Calculated properties

compound  symmetry  system  functional  remark  result
GaAlN2  P4/mmm  at 6 GPa  HSE06 hybrid DFT  without LO-TO splitting  ω_max(Γ) 700 1/cm
V6GeSn  #200  -  HSE12s  -  calculated band gap 0.0 eV